Simulation summary

diamond cubic Si, Se–vacancy pair (VSi–SeSi), most favourable atomic arrangement for each defect charge
functional: DD-r2SCAN
minimum principal component of the elastic dipole tensor, charge state +1, Fermi level at the valence band maximum (positive for expansion): -19.4 eV
middle eigenvalue of the elastic dipole tensor, charge state +1, EF at the valence band maximum (positive for lattice expansion): -3.1 eV
maximum eigenvalue of the elastic dipole tensor Pij for q = +1 and EF = E_VBM (positive = expansive): 3.5 eV

HfO2 (space group Pca21), N on O's site next to Y on Hf's site, in its lowest form at each charge
functional: r2SCAN meta-GGA
remark: not checked against measurements
lowest eigenvalue of the elastic dipole tensor in charge state 0 (positive for lattice expansion): 5.3 eV
second-largest principal component of the elastic dipole tensor for charge state 0 (positive if the defect expands the lattice): 17.1 eV
highest principal component of the elastic dipole tensor, P_max (charge state 0, positive for expansion of the host): 23.2 eV

zinc-blende AsGa, substitutional Pd impurity at the Ga site (PdGa), most favourable atomic arrangement for each defect charge
functional: r2SCAN meta-GGA
remark: the spin is unsure
minimum principal component of the elastic dipole tensor, charge state -1, Fermi level at the valence band maximum (positive for expansion): -2.8 eV
middle eigenvalue of the elastic dipole tensor, charge state -1, EF at the valence band maximum (positive for lattice expansion): -1.8 eV
maximum eigenvalue of the elastic dipole tensor Pij for q = -1 and EF = E_VBM (positive = expansive): 5.0 eV

4H-CSi, O-Ga pair (OC–GaSi), most favourable atomic arrangement for each defect charge
functional: DD-r2SCAN
remark: not checked against measurements
minimum principal component of the elastic dipole tensor, charge state -1, Fermi level at the valence band maximum (positive for expansion): -3.0 eV
middle eigenvalue of the elastic dipole tensor, charge state -1, EF at the valence band maximum (positive for lattice expansion): 10.0 eV
maximum eigenvalue of the elastic dipole tensor Pij for q = -1 and EF = E_VBM (positive = expansive): 22.7 eV

m-O2Zr, Cl-Ca pair (ClO–CaZr), most favourable atomic arrangement for each defect charge
functional: DD-r2SCAN
remark: not checked against measurements
minimum principal component of the elastic dipole tensor, charge state -1, Fermi level at the valence band maximum (positive for expansion): 3.7 eV
middle eigenvalue of the elastic dipole tensor, charge state -1, EF at the valence band maximum (positive for lattice expansion): 15.6 eV
maximum eigenvalue of the elastic dipole tensor Pij for q = -1 and EF = E_VBM (positive = expansive): 31.8 eV

ordered Hf0.5Zr0.5O2 (space group Pc), Sc-N pair (ScHf–NO), atomically ordered alloy, global-minimum geometry for each charge state q
functional: DD-r2SCAN
remark: the supercell may bias an open shell's anisotropy; not checked against measurements
minimum principal component of the elastic dipole tensor, charge state +1, Fermi level at the valence band maximum (positive for expansion): 0.4 eV
middle eigenvalue of the elastic dipole tensor, charge state +1, EF at the valence band maximum (positive for lattice expansion): 6.5 eV
maximum eigenvalue of the elastic dipole tensor Pij for q = +1 and EF = E_VBM (positive = expansive): 12.6 eV

wurtzite BeO (space group P6_3mc), Li-Li pair (LiBe–LiBe), most favourable atomic arrangement for each defect charge
functional: HSEsol
remark: not checked against measurements
minimum principal component of the elastic dipole tensor, charge state +1, Fermi level at the valence band maximum (positive for expansion): 4.2 eV
middle eigenvalue of the elastic dipole tensor, charge state +1, EF at the valence band maximum (positive for lattice expansion): 20.7 eV
maximum eigenvalue of the elastic dipole tensor Pij for q = +1 and EF = E_VBM (positive = expansive): 25.6 eV

α-Al2O3 (space group R-3c), Zr-C pair (ZrAl–CO), most favourable atomic arrangement for each defect charge
functional: HSE06 hybrid DFT
remark: not checked against measurements
minimum principal component of the elastic dipole tensor, charge state -1, Fermi level at the valence band maximum (positive for expansion): 18.5 eV
middle eigenvalue of the elastic dipole tensor, charge state -1, EF at the valence band maximum (positive for lattice expansion): 32.2 eV
maximum eigenvalue of the elastic dipole tensor Pij for q = -1 and EF = E_VBM (positive = expansive): 35.0 eV

beta-Ga2O3, S-Mg pair (SO–MgGa), most favourable atomic arrangement for each defect charge
functional: r2SCAN meta-GGA
remark: not checked against measurements
minimum principal component of the elastic dipole tensor, charge state +1, Fermi level at the valence band maximum (positive for expansion): 5.7 eV
middle eigenvalue of the elastic dipole tensor, charge state +1, EF at the valence band maximum (positive for lattice expansion): 17.5 eV
maximum eigenvalue of the elastic dipole tensor Pij for q = +1 and EF = E_VBM (positive = expansive): 20.8 eV

beta-Si3N4 (space group P63/m), Ge on Si's site next to a vacancy of N, in its lowest form at each charge
functional: r2SCAN meta-GGA
remark: not checked against measurements
minimum principal component of the elastic dipole tensor, charge state -1, Fermi level at the valence band maximum (positive for expansion): -9.7 eV
middle eigenvalue of the elastic dipole tensor, charge state -1, EF at the valence band maximum (positive for lattice expansion): -0.9 eV
maximum eigenvalue of the elastic dipole tensor Pij for q = -1 and EF = E_VBM (positive = expansive): 16.9 eV

hexagonal La2O3, Sr-Si pair (SrLa–SiLa), most favourable atomic arrangement for each defect charge
functional: HSE06 hybrid DFT
remark: not checked against measurements
lowest eigenvalue of the elastic dipole tensor in charge state 0 (positive for lattice expansion): -10.0 eV
second-largest principal component of the elastic dipole tensor for charge state 0 (positive if the defect expands the lattice): -8.6 eV
highest principal component of the elastic dipole tensor, P_max (charge state 0, positive for expansion of the host): 4.0 eV

rhombohedral AlLaO3 (space group R-3c), interstitial Co (Co_i), in the lowest-energy configuration along its migration path
functional: r2SCAN meta-GGA
remark: rough, as the host's stress is far from linear; a rival form or path lies close; the supercell may bias an open shell's anisotropy; depends on the cell's size; not checked against measurements
lowest eigenvalue of the elastic dipole tensor in charge state 0 (positive for lattice expansion): 11.0 eV
second-largest principal component of the elastic dipole tensor for charge state 0 (positive if the defect expands the lattice): 14.7 eV
highest principal component of the elastic dipole tensor, P_max (charge state 0, positive for expansion of the host): 21.3 eV